dissociative electron ionisation of an isolated IrBr(CO)2 molecule into IrBr(CO)⁺, neutral CO and 2 outgoing electrons | ωB97M-V//ωB97X-D3(BJ) (remark: not checked against measurements) | thermodynamic threshold (T = 0 K): 11.28 eV
alpha-quartz SiO2 [P3221], Sn on Si's site, charge 0, atom: Si with 4 O at 1.61 to 1.62 Å, 3.2 Å from the defect | PBEsol ΔSCF on r2SCAN geometries (remark: such values missed their lab check; the frozen core may make Si's shifts 10 to 20% too large) | Si 2p core-level shift relative to the perfect crystal: -0.24 eV
gaseous BMe2(NMe3), name: dimethyl(trimethylamine)boron | binary-encounter-Bethe (BEB) theory on Hartree-Fock orbitals with an ωB97M-V threshold (remark: not checked against measurements) | total electron impact ionisation cross-section at 8 eV: 1.24 Å² | total electron impact ionisation cross-section at 10 eV: 1.83 Å² | total electron impact ionisation cross-section at 12 eV: 2.36 Å² | total electron impact ionisation cross-section at 15 eV: 3.77 Å² | total electron impact ionisation cross-section at 20 eV: 7.69 Å² | total electron impact ionisation cross-section at 30 eV: 13.6 Å²
surface reaction Co(CH2CHCH2)_ads → Co(CH2CHCH)_ads + H_ads on CoSi(100), Co/Si termination | harmonic transition-state theory on rev-vdW-DF2 (remark: this method missed its lab check on barriers) | log10 of the forward rate constant in s⁻¹ at 200 °C: 6.3 | log10 of the forward rate constant in s⁻¹ at 300 °C: 7.4 | log10 of the forward rate constant in s⁻¹ at 400 °C: 8.2 | log10 of the reverse rate coefficient in s⁻¹ per surface site at 300 °C, for unit coverages of the reacting species: 11.4
gas-phase dissociative electron attachment e⁻ + GaMe(O2CH) → Ga(O2CH) + CH3⁻ | ωB97M-V//ωB97X-D3(BJ) (remark: not checked against measurements) | thermodynamic threshold (T = 0 K): 0.94 eV
CH2C(CH2)C(CH2)CH2* → CH2C(CH)C(CH2)CH2* + H* on Ru/Si-terminated RuSi(110) with the CsCl structure | rev-vdW-DF2 (remark: this method missed its lab check) | activation barrier relative to the adsorbed reactant: 0.95 eV
Y in place of Hf paired with a vacancy of O at the 180° domain wall on (010) in polar orthorhombic (Pca21) HfO2, with the tetragonal pattern reversed and the polar layers in register, which is locally Pbca, charge +1, defect at (0, 0, 0) and (0.25, -0.25, -0.25) of the non-polar parent's cell, 3-fold O site, one defect per 53 Å² of wall, wall moving with oxygen staying in its cation tetrahedron | r2SCAN+rVV10 (remark: not checked against measurements) | barrier to domain-wall motion in the defect-free reference, same wall area: 2.124 eV
gas-phase dissociation GaMe(OMe)2 → Ga(OMe)2 + CH3 | B2GP-PLYP-D3(BJ)//ωB97X-D3(BJ) (remark: not checked against measurements) | dissociation energy at 0 K: 3.20 eV
the reaction HCl* → Cl* + H* on Si-terminated tetragonal MoSi2(112) precovered with 4.8 Cl per nm², 1.24 nm² cell | harmonic transition-state theory on r2SCAN+rVV10//rev-vdW-DF2 (remark: the same calculation in rev-vdW-DF2 missed its lab check on clean surfaces' barriers; the surface itself rearranges; the layer rearranges into a higher form than its reference, and a lower one may exist) | log10 of the forward rate constant in s⁻¹ at 200 °C: 8.5 | log10 of the forward rate constant in s⁻¹ at 300 °C: 9.2 | log10 of the forward rate constant in s⁻¹ at 400 °C: 9.7 | log10 of the reverse rate coefficient in s⁻¹ per surface site at 300 °C, for unit coverages of the reacting species: 0.2 | common logarithm of the reaction probability per surface collision from the gas phase at 300 °C, layer blocking not included: -3.7
(Al + F)-doped rutile TiO2 (8-f.u. cell, 1 Ti replaced with Al, 1 O replaced with F), lowest arrangement found, (101) film clamped to the lattice of MoO2, space group P1 | r2SCAN+rVV10 (remark: not checked against measurements; for one orientation of the dopants) | O character of the VBM: 0.93 | Ti character of the VBM: 0.06 | relative contribution of Ti orbitals to the CB edge: 0.93 | relative contribution of O orbitals to the CB edge: 0.07
ordered Hf0.5Zr0.5O2 [Pc], Al_Hf defect, polar orthorhombic phase, Hf and Zr in alternate (001) planes, charge +1, spin 1, about C1 symmetry, nucleus: Zr with 7 O at 2.04 to 2.29 Å, 3.8 Å from the atom with the most spin | r2SCAN on HSE06 geometries (remark: a lower, rearranged state exists; the isotropic part is numerically unsure by about 3 MHz; the isotropic part lacks core polarization; in a test radical the isotropic part was over 25% off the all-electron value) | isotropic ⁹¹Zr HFCC: 3.55 MHz
Au2InGa2 [P6_3/mmc], r2SCAN structure | HSE06 hybrid DFT | ballistic conductance per unit area across the (0001) plane: 0.481 ×10¹⁵ S/m² | ballistic conductance per unit area across the (10-10) plane: 0.687 ×10¹⁵ S/m² | ballistic conductance per unit area across the (11-20) plane: 0.697 ×10¹⁵ S/m² | ballistic conductance per unit area across the (10-11) plane: 0.674 ×10¹⁵ S/m²